Computed values

We ran r²SCAN on monoclinic Ag1 In1 Na1 O4 Sc1 (space group P2₁/m) and found that its theoretical least direct gap is 2.19 eV. When cubic Hf1 W7(310) surface (space group Im3̄m) is calculated with PBEsol, the surface energy is 3.8 J/m2. When TaVO4 (space group I41md) is calculated with r2SCAN+rVV10, the density is 7.47 g/cm³, the energy above competing phases is -35 meV/atom and the cohesive energy is 7.10 eV/atom. We ran revTPSS on tetragonal Hf4 Mg3 N8 Ti1 (space group P4̄m2) and found that its magnetic moment is 0.0 μB/atom. When GaZr4P2Te4 (space group P2/m) is calculated with r²SCAN, the density is 6.07 g/cm³, the energy above competing phases is 29 meV/atom, the cohesive energy is 4.91 eV/atom and the states at Fermi level is 0.41 per eV per atom. We ran r²SCAN on cubic O7 Pt2 Y2 (space group Fd3̄m) and found that its density is 8.54 g/cm³, its energy above competing phases is -120 meV/atom and its cohesive energy is 5.82 eV/atom. We ran r²SCAN on trigonal Ba1 Ca1 Ir4 (space group P3̄m1) and found that its magnetic moment is 0.0 μB/atom. When monoclinic As16 Co7 Cu1 O48 (space group C2/m) is calculated with r2SCAN+U, the density is 5.68 g/cm³ and the energy above competing phases is 1 meV/atom.